{"compound": "HfZr₂S₆", "system": "Sb at the Hf position (Sb_Hf) in a sheet, 1 out of 4", "method": "r2SCAN", "CBM depth below vacuum [eV]": 6.18}
{"compound": "(1 1 0)-oriented ScInZnSe₃ surface", "space_group": "Cmcm", "system": "film 7.5 angstroms in thickness", "method": "r2SCAN", "CBM depth below vacuum [eV]": 3.45}
{"compound": "(1 0 1)-oriented CsCo₂S₂ surface", "space_group": "I4/mmm", "system": "film 7.1 angstroms in thickness", "method": "r2SCAN", "CBM depth below vacuum [eV]": 3.71}
{"compound": "NiSnO₃ (nickel stannate)", "space_group": "R3̄", "system": "(101̄1) facet, film 8.6 angstroms in thickness", "method": "HSE06", "CBM depth below vacuum [eV]": 4.97}
{"compound": "(0 1 0)-oriented barytocalcite BaCaC₂O₆ surface", "system": "film 5.2 angstroms in thickness", "method": "HISS", "CBM depth below vacuum [eV]": 1.63}
{"compound": "(1 0 0)-oriented Rb₂MgHF₃ surface", "space_group": "Immm", "system": "film 6.1 angstroms in thickness", "method": "MS0", "CBM depth below vacuum [eV]": 0.71}
{"compound": "(112̄0)-oriented KInSbH surface", "space_group": "R3m", "system": "film 6.8 angstroms in thickness", "method": "HISS", "CBM depth below vacuum [eV]": 3.16}
{"compound": "Ga₂TeSe", "system": "two-dimensional structure", "method": "vdW-DF-cx", "CBM depth below vacuum [eV]": 3.76}
{"compound": "FrYO2", "space_group": "P63/mmc", "system": "(11-20) surface, 8.9 Å film", "method": "PBEsol", "CBM depth below vacuum [eV]": 1.14}
{"compound": "(1 0 0)-oriented Hg₃SSe₂ surface", "space_group": "Cmc2₁", "system": "film 19.2 angstroms in thickness", "method": "N12-SX", "CBM depth below vacuum [eV]": 4.86}
{"compound": "(112̄0)-oriented PbVAsO₆ surface", "space_group": "P312", "system": "film 10.0 angstroms in thickness", "method": "HISS+SOC", "CBM depth below vacuum [eV]": 4.76}
{"compound": "RbNaPb2As2", "space_group": "P3m1", "system": "(11-20) surface, 6.4 Å film", "method": "MS1", "CBM depth below vacuum [eV]": 2.99}
{"compound": "(112̄0)-oriented HgZn₂S₂Se surface", "space_group": "P3m1", "system": "film 9.9 angstroms in thickness", "method": "r2SCAN", "CBM depth below vacuum [eV]": 4.28}
{"compound": "ZnTe (zinc telluride)", "space_group": "P4₂/mnm", "system": "(1 0 0) facet, film 7.4 angstroms in thickness", "experiment": "ZnTe (cubic, F-43m): electron affinity 3.5 eV", "method": "PBEsol", "CBM depth below vacuum [eV]": 4.22}
{"compound": "ReOF₂", "system": "Bi at the Re position (Bi_Re) in a sheet, 1 out of 8", "method": "HSEsol", "CBM depth below vacuum [eV]": 6.46}
{"compound": "GeAs₂ (germanium diarsenide)", "system": "neutral As vacancy defect (Vac_As) (site 4 of 4) in a sheet, simulation box of 48 atoms", "method": "r2SCAN", "CBM depth below vacuum [eV]": 4.84}